DFT results

Q: What does HSE give for the oxygen vacancy complexed with NH in the vicinity of the SiO₂/InGaZnO₄ interface (both amorphous, model 2) (0.5 Å into the a-InGaZnO₄ from interface 2) (remark: one site in one model; a metastable level; the glass itself may hold the carrier; the passivant doesn't stay bonded at the defect; this method missed its lab check)?
A: The (+1/0) charge transition level above the VBM of amorphous InGaZnO₄ is 0.97 eV.

Task: estimate the TASK result for oxygen vacancy with incorporated nitrogen near the interface between amorphous Al₂O₃ and the amorphous InGaZnO₄ beneath it (2.0 Å into the a-Al₂O₃ from interface 2) (remark: one site in one model; one charge is only metastable; the glass itself may hold the carrier; its depth differs with its charge; the same calculation in HSE06 missed its lab check).
Answer: (+3/+2) charge transition level above the VBM of amorphous InGaZnO₄ -0.35 eV